Computed values

## rhombohedral AgNaF6 [R-3, rhombohedral], substitutional magnesium impurity at the sodium site, on 1 of 4 sublattice sites
MS2 results
total spin magnetic moment of the cell: 1 Bohr magnetons
maximum site-projected spin moment: 0.143 Bohr magnetons

## tetragonal YLiB4H16 [P-42m, tetragonal], neutral fluorine interstitial, calculated in a cell of 44 atoms
LDA results
total spin magnetic moment of the cell: 0.985 Bohr magnetons
maximum site-projected spin moment: 0.033 Bohr magnetons